{"formula": "tetragonal WRu2Pt", "sg": "P4/mmm", "case": "neutral antisite Ru on the Pt sublattice (Ru_Pt), 32-site supercell, all Δμ = 0 relative to the elemental phases", "xc": "PET-OMat-S (machine-learned potential)", "formation energy [eV]": 0.46}
{"formula": "tetragonal Sr2Ir2GaSi", "sg": "P4mm", "case": "neutral antisite Ir on the Ga sublattice (Ir_Ga), 24-site supercell, all Δμ = 0 relative to the elemental phases", "xc": "AM05", "remark": "doubtful: it includes the strain energy of another functional's geometry", "formation energy [eV]": 2.10}
{"formula": "cubic Ba2YAuO6", "sg": "Fm-3m", "case": "neutral antisite Y on the Au sublattice (Y_Au), 40-site supercell, all Δμ = 0 relative to the elemental phases", "xc": "r2SCAN meta-GGA", "formation energy [eV]": -5.34}
{"formula": "cubic W7Mo", "sg": "Im-3m", "case": "neutral antisite W on the Mo sublattice (W_Mo), 32-atom cell, Mo-rich growth conditions", "xc": "BEEF-vdW", "remark": "doubtful: it includes the strain energy of another functional's geometry", "formation energy [eV]": 0.02}
{"formula": "orthorhombic SrPb3Ti4O12", "sg": "Amm2", "case": "neutral native O interstitial (O_i), 40-site supercell, all Δμ = 0 relative to the elemental phases", "xc": "HSE06 hybrid DFT", "remark": "doubtful: the cell isn't fully relaxed", "formation energy [eV]": 1.40}
{"formula": "monoclinic InAl7P4As4", "sg": "Pm", "case": "neutral native As interstitial (As_i), 32-site supercell, all Δμ = 0 relative to the elemental phases", "xc": "r2SCAN meta-GGA", "formation energy [eV]": 3.57}
{"formula": "NbWV2S8", "sg": "P3m1", "case": "neutral O interstitial, 36-atom cell, from the pure elements", "xc": "r2SCAN+rVV10", "remark": "doubtful: it includes the strain energy of another functional's geometry", "formation energy [eV]": -0.08}
{"formula": "Fe-langasite Ba3Fe3Si2TaO14", "case": "neutral Fe vacancy (V_Fe), 46-site supercell, all Δμ = 0 relative to the elemental phases", "xc": "r2SCAN meta-GGA", "remark": "not the ground state; doubtful: two programs disagree under PBEsol", "formation energy [eV]": 6.83}
{"formula": "monoclinic Sr2Ag2ZrS5", "sg": "C2/m", "case": "neutral antisite Zr on the Sr sublattice (Zr_Sr), 30-site supercell, all Δμ = 0 relative to the elemental phases", "xc": "rev-vdW-DF2", "formation energy [eV]": 2.06}
{"formula": "tetragonal TiNiAl2", "sg": "P4/mmm", "case": "neutral antisite Ti on the Al sublattice (Ti_Al), 32-site supercell, all Δμ = 0 relative to the elemental phases", "xc": "MACE-MPA-0 (machine-learned potential)", "formation energy [eV]": 0.82}
{"formula": "C15 ZrMo2", "case": "neutral antisite Zr on the Mo sublattice (Zr_Mo), 24-atom cell, Zr-rich growth conditions", "xc": "r2SCAN meta-GGA", "remark": "doubtful", "formation energy [eV]": 0.58}
{"formula": "monoclinic GaAl3Sb4", "sg": "Pm", "case": "neutral Ga vacancy (V_Ga), 32-site supercell, all Δμ = 0 relative to the elemental phases", "xc": "DFT (PBEsol)", "formation energy [eV]": 2.34}
{"formula": "rhombohedral BaO2F", "sg": "R3m", "case": "neutral native F interstitial (F_i), 32-site supercell, all Δμ = 0 relative to the elemental phases", "xc": "DFT (PBEsol)", "formation energy [eV]": -2.00}
{"formula": "orthorhombic Sc6PtCu5", "sg": "Cmmm", "case": "neutral H in an interstitial position (H_i), 36-site supercell, all Δμ = 0 relative to the elemental phases", "xc": "r2SCAN meta-GGA", "formation energy [eV]": -0.45}
{"formula": "rhombohedral WPt5", "sg": "R32", "case": "neutral W vacancy (V_W), 24-atom cell, W-rich growth conditions", "xc": "DFT (PBEsol)", "formation energy [eV]": 2.22}
{"formula": "triclinic InAlPAs", "sg": "P1", "case": "neutral P vacancy (V_P) (next to 3 Al and 1 In), 32-site supercell, all Δμ = 0 relative to the elemental phases", "xc": "r2SCAN meta-GGA", "formation energy [eV]": 4.15}